Q: What does r2SCAN on HSE06 geometries give for the Fᵢ–Fᵢ pair in c-diindium trioxide (charge -1, spin 1/2, about C1 symmetry, nucleus: O with 3 In at 2.13 to 2.26 Å and 1 F at 2.31 Å, with the most spin)?
A: The electric quadrupole interaction constant eQV_zz/h of O-17 is -12.3 MHz and the Voronoi spin population of the atom is 0.811 electrons.

Q: What does r2SCAN on HSE06 geometries give for an Oᵢ center in α-aluminum(III) oxide (charge +2, spin 1, about C1 symmetry, nucleus: O with 4 Al at 1.87 to 2.02 Å, 2.19 Å from the atom with the most spin) (remark: a lower, rearranged state exists; the ground state is unsure)?
A: The electric quadrupole interaction constant eQV_zz/h of O-17 is -1.21 MHz and the Voronoi spin population of the atom is 0.196 electrons.

Q: What does r2SCAN on HSE06 geometries give for the Vac(N)–Vac(Si) pair in disilicon dinitride oxide [Cmc2₁] (charge 0, spin 1/2, about C1 symmetry, nucleus: O with 2 Si at 1.62 to 1.63 Å, 2.67 Å from the atom with the most spin)?
A: The electric quadrupole interaction constant eQV_zz/h of O-17 is -4.87 MHz and the Voronoi spin population of the atom is 0.039 electrons.

Task: estimate the r2SCAN on HSE06 geometries result for an Oᵢ center in ferroelectric orthorhombic hafnium(IV) oxide (charge -1, spin 1/2, about C1 symmetry, nucleus: O with 1 O at 2.00 Å and 3 Hf at 2.06 to 2.32 Å, part of the defect, 2.0 Å from the atom with the most spin) (remark: this charge is never the stable one; the electron may be partly the host's own).
Answer: electric quadrupole interaction constant eQV_zz/h of O-17 -6.11 MHz and Voronoi spin population of the atom 0.367 electrons

Q: What does PBEsol on HSE06 geometries give for a Vac(Y) center in cubic yttrium sesquioxide [Ia-3] (charge +2, spin 3/2, on the Y site with 6 O at a mean 2.28 Å, about C2 symmetry, nucleus: O with 1 O at 1.32 Å and 2 Y at 2.57 to 2.62 Å, 3.67 Å from the atom with the most spin, mean of 2 alike) (remark: the state is in doubt; the ground state is unsure; the sign means little, as η is near 1)?
A: The electric quadrupole interaction constant eQV_zz/h of O-17 is 13.1 MHz.

Task: estimate the r2SCAN on HSE06 geometries result for a N(O) center in low quartz (silicon(IV) oxide) (charge +1, spin 1, about C1 symmetry, nucleus: O with 2 Si at 1.59 to 1.63 Å, 2.57 Å from the atom with the most spin) (remark: HSE06, which gave the structure, may spread the hole too far).
Answer: electric quadrupole interaction constant eQV_zz/h of O-17 -4.60 MHz and Voronoi spin population of the atom 0.060 electrons

Task: estimate the DFT-HSE06 result for the Oᵢ–Oᵢ pair in monoclinic gallium sesquioxide (charge -1, spin 1/2, about Ci symmetry, nucleus: O with 1 O at 1.30 Å and 1 Ga at 1.97 Å, part of the defect and with the most spin, mean of 2 alike) (remark: this charge is never the stable one; the sign means little, as η is near 1).
Answer: electric quadrupole interaction constant eQV_zz/h of O-17 -14.3 MHz and EFG asymmetry parameter η 0.94

Task: estimate the PBEsol on HSE06 geometries result for the Vac(O)–Vac(O) pair in zircon-type hafnium(IV) silicate (charge -3, spin 1/2, about C1 symmetry, nucleus: O with 1 Si at 1.71 Å and 2 Hf at 2.08 to 2.17 Å, 3.76 Å from the atom with the most spin) (remark: the sign means little, as η is near 1).
Answer: electric quadrupole interaction constant eQV_zz/h of O-17 2.26 MHz